Compound; Space group; System; Functional; Remark; Result
CuCo2GaO4; C2/m; -; PET-MAD-S 1.6 (machine-learned potential); -; bulk modulus K 178 GPa
MoSeTe; -; sheet; HSE06 hybrid DFT; doubtful: the step to a band edge, which was taken from another method's bands, may not hold here; calculated energy gap 0.30 eV